First-principles data

Crystal & System & Functional & Net spin moment of the cell [μB] & Largest spin moment on one atom [μB] \\
\hline
Ruddlesden-Popper Sr2TiO4 & K substituting for Sr (K(Sr)), 1/10 substitution & rMS-RPBEl & 1 & 0.111 \\